DFT results

Pt<sub>7</sub>Pd<sub>2</sub>Ba<sub>3</sub> (No. 166) | r²SCAN | energy of formation: -0.71 eV/atom
PdMn<sub>2</sub>Te<sub>4</sub> (No. 227) | r2SCAN+rVV10 | energy of formation: -0.40 eV/atom
VCo<sub>4</sub>NiS<sub>8</sub> (No. 160) | r²SCAN | energy of formation: -0.64 eV/atom
Hf<sub>2</sub>CsCl<sub>9</sub> (No. 13) | r2SCAN+rVV10 | energy of formation: -2.26 eV/atom
Mg2FeRh4Sn (P4/mmm) | r²SCAN | energy of formation: -0.53 eV/atom
Au<sub>8</sub>Ni<sub>4</sub>La (No. 139) | r²SCAN | energy of formation: -0.22 eV/atom
NaRbSe<sub>3</sub> (No. 36) | r2SCAN+rVV10 | energy of formation: -0.86 eV/atom
thallium metavanadate (TlVO<sub>3</sub>) (No. 57) | r²SCAN | energy of formation: -2.10 eV/atom
CuAgPS<sub>4</sub> (No. 82) | r²SCAN | energy of formation: -0.26 eV/atom
Ni<sub>2</sub>AgRb<sub>3</sub>Cl<sub>9</sub> (No. 164) | r2SCAN+U | energy of formation: -1.42 eV/atom
Zn<sub>2</sub>K<sub>3</sub>HF<sub>6</sub> (No. 139) | r²SCAN | energy of formation: -2.49 eV/atom
CrTaSe5 (P21/m) | r2SCAN+rVV10 | energy of formation: -0.74 eV/atom
Al<sub>3</sub>Ga<sub>4</sub>MgCa<sub>2</sub> (No. 115) | r²SCAN | energy of formation: -0.38 eV/atom
C<sub>15</sub>H<sub>18</sub>N<sub>2</sub> (No. 2) | r2SCAN+rVV10 | energy of formation: -0.08 eV/atom
Zr2CrPd (P4/mmm) | r²SCAN | energy of formation: -0.25 eV/atom
Ga<sub>3</sub>CoZr<sub>2</sub> (No. 194) | r²SCAN | energy of formation: -0.56 eV/atom
PdSr<sub>4</sub> (No. 139) | r2SCAN+rVV10 | energy of formation: -0.27 eV/atom
KMnS<sub>2</sub>O<sub>8</sub> (No. 2) | r2SCAN+U | energy of formation: -1.84 eV/atom
AuPtPdHf (No. 119) | r²SCAN | energy of formation: -0.85 eV/atom
IrCo (No. 141) | r²SCAN | energy of formation: 0.06 eV/atom
CoAgS<sub>2</sub> (No. 166) | r²SCAN | energy of formation: -0.40 eV/atom
Cs2SbCl7 (Fm-3m) | r2SCAN+rVV10 | energy of formation: -1.51 eV/atom
ordered ZrSb<sub>0.5</sub>As<sub>0.5</sub> (No. 160) | r²SCAN | energy of formation: -1.09 eV/atom
NiRa<sub>2</sub>F<sub>6</sub> (No. 139) | r2SCAN+U | energy of formation: -3.52 eV/atom
IrTlF<sub>6</sub> (No. 166) | r²SCAN | energy of formation: -1.83 eV/atom
Pd<sub>2</sub>NiY<sub>3</sub> (No. 123) | r²SCAN | energy of formation: -0.69 eV/atom
RuTi<sub>4</sub>Zr (No. 12) | r²SCAN | energy of formation: -0.26 eV/atom
Ir<sub>2</sub>RuSc<sub>3</sub> (No. 164) | r²SCAN | energy of formation: -0.98 eV/atom
GaAuV<sub>2</sub> (No. 123) | r²SCAN | energy of formation: -0.29 eV/atom
Ga<sub>4</sub>Ca<sub>3</sub>Ge<sub>2</sub> (No. 189) | r²SCAN | energy of formation: -0.54 eV/atom
GaAg<sub>2</sub>PdSc<sub>4</sub> (No. 166) | r²SCAN | energy of formation: -0.54 eV/atom
RhY<sub>4</sub>Te<sub>2</sub>S (No. 10) | r2SCAN+rVV10 | energy of formation: -1.55 eV/atom